Task: estimate the RPBE//r²SCAN+rVV10 result for the reaction H(surface) + HCl(g) → Cl(surface) + H2(g) on H-terminated Si(110) surface, one H atop each top Si atom, after Cl substitution of 4.8 H nm⁻² (1.25 nm² cell) (remark: r2SCAN+rVV10 missed its lab check on metals).
Answer: mean reaction energy (from zero up to this coverage) -0.50 eV and mean reaction energy (from 2.4 per nm² up to this coverage) -0.45 eV

Q: What does RPBE//r²SCAN+rVV10 give for the reaction OH(surface) + 1/2 Cl2(g) → Cl(surface) + 1/2 O2(g) + 1/2 H2(g) on GaN (0001) face bearing H2O on one in four first-layer Ga atoms and OH on all the others, once Cl has displaced 8.6 OH/nm² (1.05 nm² cell) (remark: not checked against measurements; a rebuilt layer, which a real surface needn't reach; the polar slab has an unscreened field; the starting surface has a lower form)?
A: The mean reaction energy (from zero up to this coverage) is 1.26 eV.

Task: estimate the r²SCAN+rVV10 result for the reaction 1/2 Cl2(g) → Cl(surface) on (010) face of orthorhombic NiSi (Pnma, b shortest), initially bare, with chlorine adsorbed at an areal density of 7.1 atoms nm⁻² (1.13 nm² cell) (remark: not checked against measurements; a rebuilt layer, which a real surface needn't reach; the starting surface has a lower form).
Answer: mean reaction energy (from zero up to this coverage) -2.23 eV and mean reaction energy (from 3.5 per nm² up to this coverage) -1.98 eV

Q: What does r²SCAN+rVV10 give for the reaction HF(g) → HF(surface, split or whole) on HF-treated amorphous Al2O3 (bare before treatment, 7.2 HF/nm² adsorbed) (1.11 nm² cell) (remark: not checked against measurements; a rebuilt layer, which a real surface needn't reach; one patch of a glass that a learned potential made)?
A: The mean reaction energy (from zero up to this coverage) is -1.73 eV and the mean reaction energy (from 5.4 per nm² up to this coverage) is -1.26 eV.

Task: estimate the RPBE//r²SCAN+rVV10 result for the reaction O(surface) + Cl2(g) → 2 Cl(surface) + 1/2 O2(g) on initially bare amorphous InGaZnO4 slab with 6.0 O/nm² removed and 2 Cl added in place of each (1.16 nm² cell) (remark: not checked against measurements; a rebuilt layer, which a real surface needn't reach; one patch of a glass that a learned potential made).
Answer: mean reaction energy (from zero up to this coverage) -0.96 eV

Task: estimate the r²SCAN+rVV10 result for the reaction H(g) → H(surface) on initially bare Ge(100), with buckled dimers (p(2×2)), after adsorbing 1.6 H per nm² (1.28 nm² cell) (remark: this method missed its lab check on metals).
Answer: mean reaction energy (from zero up to this coverage) -2.95 eV

Task: estimate the rev-vdW-DF2//r²SCAN+rVV10 result for the reaction HBr(g) → Br(surface) + 1/2 H2(g) on initially bare Cu(111), after adsorbing 4.6 Br per nm² (0.66 nm² cell) (remark: r2SCAN+rVV10 missed its lab check).
Answer: mean reaction energy (from zero up to this coverage) -1.40 eV

Task: estimate the HSE06//r²SCAN+rVV10 result for the reaction 1/2 Cl2(g) → Cl(surface) on Cl/β-Si3N4(10-10) (3.0 adatoms per nm² on the initially bare surface) (1.32 nm² cell) (remark: not checked against measurements; a rebuilt layer, which a real surface needn't reach).
Answer: mean reaction energy (from zero up to this coverage) -3.07 eV and mean reaction energy (from 1.5 per nm² up to this coverage) -3.12 eV

Q: What does r²SCAN+rVV10 give for the reaction OH(surface) + 1/2 F2(g) → F(surface) + 1/2 O2(g) + 1/2 H2(g) on AlN(10-10), with one OH on each top Al and one H on each top N, after replacing 4.3 OH per nm² by F (0.93 nm² cell) (remark: not checked against measurements; the starting surface has a lower form)?
A: The mean reaction energy (from zero up to this coverage) is -0.79 eV.

Task: estimate the r²SCAN+rVV10 result for the reaction OH(surface) + 1/2 Br2(g) → Br(surface) + 1/2 O2(g) + 1/2 H2(g) on a-HfO2 (initially 6.7 OH/nm²) with 1.7 OH/nm² replaced by Br (1.20 nm² cell) (remark: not checked against measurements; a rebuilt layer, which a real surface needn't reach; one patch of a glass that a learned potential made).
Answer: mean reaction energy (from zero up to this coverage) 1.34 eV

Task: estimate the rev-vdW-DF2//r²SCAN+rVV10 result for the reaction 1/2 F2(g) → F(surface) on (2×2)-O/Ru(0001) (1/4 ML O, hcp) with an additional 11.9 F nm⁻² adsorbed (1.01 nm² cell) (remark: r2SCAN+rVV10 missed its lab check; a rebuilt layer, which a real surface needn't reach).
Answer: mean reaction energy (from zero up to this coverage) -2.57 eV and mean reaction energy (from 7.9 per nm² up to this coverage) -1.92 eV

Q: What does rev-vdW-DF2//r²SCAN+rVV10 give for the reaction HF(g) → F(surface) + 1/2 H2(g) on F adsorbed on clean Mo(100), coverage 20.2 nm⁻² (0.79 nm² cell) (remark: r2SCAN+rVV10 missed its lab check; a rebuilt layer, which a real surface needn't reach; r2SCAN+rVV10's magnetism here may be an artefact)?
A: The mean reaction energy (from zero up to this coverage) is -0.97 eV.

Q: What does HSE06//r²SCAN+rVV10 give for the reaction 1/2 O2(g) → O(surface) on (2×1)-reconstructed Si0.5Ge0.5(100) surface with every dimer atom capped by a single Cl, after adsorbing 19.6 × 10¹⁴ O atoms/cm² (1.23 nm² cell) (remark: r2SCAN+rVV10 missed its lab check on metals; a rebuilt layer, which a real surface needn't reach; one random arrangement of the alloy)?
A: The mean reaction energy (from zero up to this coverage) is -3.72 eV and the mean reaction energy (from 13.1 per nm² up to this coverage) is -3.79 eV.

Q: What does r²SCAN+rVV10 give for the reaction HBr(g) → Br(surface) + 1/2 H2(g) on initially bare Al(111), after adsorbing 1.2 Br per nm² (0.83 nm² cell) (remark: this method missed its lab check)?
A: The mean reaction energy (from zero up to this coverage) is -1.37 eV.

Task: estimate the r²SCAN+rVV10 result for the reaction F(g) → F(surface) on F adsorbed on clean W(110), coverage 4.7 nm⁻² (0.85 nm² cell) (remark: this method missed its lab check).
Answer: mean reaction energy (from zero up to this coverage) -5.05 eV

Q: What does RPBE//r²SCAN+rVV10 give for the reaction 1/2 H2(g) → H(surface) on H adsorbed on clean Pt(111), coverage 5.0 nm⁻² (0.80 nm² cell) (remark: r2SCAN+rVV10 missed its lab check; r2SCAN+rVV10's magnetism here may be an artefact)?
A: The mean reaction energy (from zero up to this coverage) is -0.33 eV and the mean reaction energy (from 3.7 per nm² up to this coverage) is -0.27 eV.

Task: estimate the RPBE//r²SCAN+rVV10 result for the reaction HF(g) → HF(surface, split or whole) on initially bare (100)-oriented MgO after a surface uptake of 8.5 × 10¹⁴ HF/cm² (1.41 nm² cell) (remark: not checked against measurements; a rebuilt layer, which a real surface needn't reach).
Answer: mean reaction energy (from zero up to this coverage) -1.38 eV and mean reaction energy (from 5.7 per nm² up to this coverage) -1.25 eV

Task: estimate the r²SCAN+rVV10 result for the reaction OH(surface) + HCl(g) → Cl(surface) + H2O(g) on rearranged form of amorphous SiO2 with OH, after replacing 4.1 OH per nm² by Cl (1.45 nm² cell) (remark: not checked against measurements; a rebuilt layer, which a real surface needn't reach; one patch of a glass that a learned potential made).
Answer: mean reaction energy (from zero up to this coverage) 0.23 eV and mean reaction energy (from 2.8 per nm² up to this coverage) 0.25 eV

Q: What does r²SCAN+rVV10 give for the reaction HF(g) → HF(surface, split or whole) on hydroxylated anatase TiO2 (001) (4.7 terminal OH nm⁻²) loaded with 6.2 HF nm⁻² (1.28 nm² cell) (remark: not checked against measurements; a rebuilt layer, which a real surface needn't reach)?
A: The mean reaction energy (from zero up to this coverage) is -1.32 eV and the mean reaction energy (from 4.7 per nm² up to this coverage) is -1.33 eV.

Q: What does rev-vdW-DF2//r²SCAN+rVV10 give for the reaction O(g) → O(surface) on initially bare diamond(100), with symmetric dimers (2×1), after adsorbing 23.7 O per nm² (1.01 nm² cell) (remark: r2SCAN+rVV10 missed its lab check on metals; a rebuilt layer, which a real surface needn't reach; r2SCAN+rVV10's magnetism here may be an artefact)?
A: The mean reaction energy (from zero up to this coverage) is -5.56 eV.

Task: estimate the RPBE//r²SCAN+rVV10 result for the reaction H2O(g) → O(surface) + H2(g) on initially bare RuAl(110), after adsorbing 12.0 O per nm² (1.00 nm² cell) (remark: r2SCAN+rVV10 missed its lab check; a rebuilt layer, which a real surface needn't reach; r2SCAN+rVV10's magnetism here may be an artefact; this coverage is unstable against its neighbours, or a lower structure was missed).
Answer: mean reaction energy (from zero up to this coverage) -0.64 eV